## Pd3PtS4 (space group P42/m, No. 84)
r²SCAN results
Pugh's ductility index (B/G): 3.30
longitudinal sound velocity: 4.92 km s⁻¹
transverse elastic wave velocity vt: 2.28 km s⁻¹
average acoustic velocity: 2.57 km s⁻¹
θD: 296 K
κph,min: 0.79 W/mK

## Sc4Zr5 (space group I4/mmm)
r²SCAN results
remark: metallic, and in good metals electrons carry most of the heat
Pugh's ductility index (B/G): 2.17
longitudinal sound velocity: 4.80 km s⁻¹
transverse elastic wave velocity vt: 2.57 km s⁻¹
average acoustic velocity: 2.87 km s⁻¹
θD: 297 K
κph,min: 0.67 W/mK

## manganese(III) sulfate (space group P21/c, No. 14)
r2SCAN+U results
Pugh's ductility index (B/G): 1.71
longitudinal sound velocity: 5.67 km s⁻¹
transverse elastic wave velocity vt: 3.25 km s⁻¹
average acoustic velocity: 3.61 km s⁻¹
θD: 468 K
κph,min: 1.3 W/mK

## Fe7Co4Ga (space group P-1, No. 2)
r²SCAN results
remark: metallic, and in good metals electrons carry most of the heat
Pugh's ductility index (B/G): 1.88
longitudinal sound velocity: 6.15 km s⁻¹
transverse elastic wave velocity vt: 3.43 km s⁻¹
average acoustic velocity: 3.82 km s⁻¹
θD: 502 K
κph,min: 1.4 W/mK

## BaAg2HfS4 (space group I222, No. 23)
r2SCAN+rVV10 results
Pugh's ductility index (B/G): 2.99
longitudinal sound velocity: 3.34 km s⁻¹
transverse elastic wave velocity vt: 1.60 km s⁻¹
average acoustic velocity: 1.80 km s⁻¹
θD: 185 K
κph,min: 0.43 W/mK

## ThRu3Si2 (space group P6/mmm, No. 191)
r²SCAN results
remark: metallic, and in good metals electrons carry most of the heat
Pugh's ductility index (B/G): 2.11
longitudinal sound velocity: 5.82 km s⁻¹
transverse elastic wave velocity vt: 3.14 km s⁻¹
average acoustic velocity: 3.50 km s⁻¹
θD: 410 K
κph,min: 1.0 W/mK

## Y3Rh3In2Sn (space group Amm2, No. 38)
r²SCAN results
remark: metallic, and in good metals electrons carry most of the heat
Pugh's ductility index (B/G): 3.75
longitudinal sound velocity: 4.27 km s⁻¹
transverse elastic wave velocity vt: 1.90 km s⁻¹
average acoustic velocity: 2.14 km s⁻¹
θD: 230 K
κph,min: 0.59 W/mK

## Ba6Mg23 (space group Fm-3m, No. 225)
r²SCAN results
remark: metallic, and in good metals electrons carry most of the heat
Pugh's ductility index (B/G): 1.48
longitudinal sound velocity: 4.35 km s⁻¹
transverse elastic wave velocity vt: 2.60 km s⁻¹
average acoustic velocity: 2.87 km s⁻¹
θD: 274 K
κph,min: 0.55 W/mK

## Mn4SnSb3 (space group P-6m2, No. 187)
r²SCAN results
remark: metallic, and in good metals electrons carry most of the heat
Pugh's ductility index (B/G): 1.59
longitudinal sound velocity: 3.85 km s⁻¹
transverse elastic wave velocity vt: 2.25 km s⁻¹
average acoustic velocity: 2.50 km s⁻¹
θD: 268 K
κph,min: 0.60 W/mK

## Mg6PtCu5 (space group Cmmm, No. 65)
r²SCAN results
remark: metallic, and in good metals electrons carry most of the heat
Pugh's ductility index (B/G): 2.16
longitudinal sound velocity: 4.78 km s⁻¹
transverse elastic wave velocity vt: 2.56 km s⁻¹
average acoustic velocity: 2.86 km s⁻¹
θD: 343 K
κph,min: 0.90 W/mK

## Ru2ZrGa (space group P4/mmm, No. 123)
r²SCAN results
remark: metallic, and in good metals electrons carry most of the heat
Pugh's ductility index (B/G): 2.38
longitudinal sound velocity: 5.71 km s⁻¹
transverse elastic wave velocity vt: 2.96 km s⁻¹
average acoustic velocity: 3.32 km s⁻¹
θD: 398 K
κph,min: 1.1 W/mK

## Sc5Mg2Rh2Au (space group P4/mbm, No. 127)
r²SCAN results
remark: metallic, and in good metals electrons carry most of the heat
Pugh's ductility index (B/G): 2.83
longitudinal sound velocity: 4.78 km s⁻¹
transverse elastic wave velocity vt: 2.34 km s⁻¹
average acoustic velocity: 2.63 km s⁻¹
θD: 284 K
κph,min: 0.69 W/mK

## Nd(HF)(BF4)2F (space group P21/m, No. 11)
r²SCAN results
Pugh's ductility index (B/G): 2.11
longitudinal sound velocity: 4.54 km s⁻¹
transverse elastic wave velocity vt: 2.45 km s⁻¹
average acoustic velocity: 2.73 km s⁻¹
θD: 355 K
κph,min: 1.0 W/mK

## Pd3CuAg2 (space group P-3m1, No. 164)
r²SCAN results
remark: metallic, and in good metals electrons carry most of the heat
Pugh's ductility index (B/G): 2.92
longitudinal sound velocity: 4.47 km s⁻¹
transverse elastic wave velocity vt: 2.17 km s⁻¹
average acoustic velocity: 2.44 km s⁻¹
θD: 293 K
κph,min: 0.80 W/mK

## barium pyrosulfate (space group P-1, No. 2)
r²SCAN results
Pugh's ductility index (B/G): 2.55
longitudinal sound velocity: 3.05 km s⁻¹
transverse elastic wave velocity vt: 1.55 km s⁻¹
average acoustic velocity: 1.73 km s⁻¹
θD: 193 K
κph,min: 0.48 W/mK

## C14H26N2O10 (space group P1, No. 1)
r2SCAN+rVV10 results
Pugh's ductility index (B/G): 2.23
longitudinal sound velocity: 4.41 km s⁻¹
transverse elastic wave velocity vt: 2.34 km s⁻¹
average acoustic velocity: 2.61 km s⁻¹
θD: 389 K
κph,min: 1.3 W/mK

## RbAuBr3 (space group C2/m, No. 12)
r2SCAN+rVV10 results
Pugh's ductility index (B/G): 3.11
longitudinal sound velocity: 2.21 km s⁻¹
transverse elastic wave velocity vt: 1.05 km s⁻¹
average acoustic velocity: 1.18 km s⁻¹
θD: 110 K
κph,min: 0.24 W/mK

## Hg3S2I2 (space group Imma, No. 74)
r2SCAN+rVV10 results
Pugh's ductility index (B/G): 3.07
longitudinal sound velocity: 2.16 km s⁻¹
transverse elastic wave velocity vt: 1.03 km s⁻¹
average acoustic velocity: 1.16 km s⁻¹
θD: 110 K
κph,min: 0.24 W/mK

## Bi6MnSe10 (space group R-3m, No. 166)
r2SCAN+rVV10 results
Pugh's ductility index (B/G): 1.73
longitudinal sound velocity: 2.95 km s⁻¹
transverse elastic wave velocity vt: 1.68 km s⁻¹
average acoustic velocity: 1.87 km s⁻¹
θD: 184 K
κph,min: 0.38 W/mK

## Sn3GeTe4 (space group R3m, No. 160)
r2SCAN+rVV10 results
Pugh's ductility index (B/G): 1.58
longitudinal sound velocity: 3.29 km s⁻¹
transverse elastic wave velocity vt: 1.93 km s⁻¹
average acoustic velocity: 2.14 km s⁻¹
θD: 202 K
κph,min: 0.40 W/mK

## Au2SiTe3 (space group Cc)
r2SCAN+rVV10 results
Pugh's ductility index (B/G): 1.89
longitudinal sound velocity: 2.57 km s⁻¹
transverse elastic wave velocity vt: 1.43 km s⁻¹
average acoustic velocity: 1.59 km s⁻¹
θD: 157 K
κph,min: 0.33 W/mK

## VIrP (space group Pnma, No. 62)
r²SCAN results
Pugh's ductility index (B/G): 1.96
longitudinal sound velocity: 5.77 km s⁻¹
transverse elastic wave velocity vt: 3.18 km s⁻¹
average acoustic velocity: 3.54 km s⁻¹
θD: 443 K
κph,min: 1.2 W/mK

## Sm3MnGaS7 (space group P63, No. 173)
r²SCAN results
Pugh's ductility index (B/G): 1.81
longitudinal sound velocity: 4.63 km s⁻¹
transverse elastic wave velocity vt: 2.61 km s⁻¹
average acoustic velocity: 2.90 km s⁻¹
θD: 310 K
κph,min: 0.71 W/mK

## calcium chromite (space group Pmmn, No. 59)
r2SCAN+U results
Pugh's ductility index (B/G): 2.01
longitudinal sound velocity: 7.48 km s⁻¹
transverse elastic wave velocity vt: 4.09 km s⁻¹
average acoustic velocity: 4.56 km s⁻¹
θD: 598 K
κph,min: 1.7 W/mK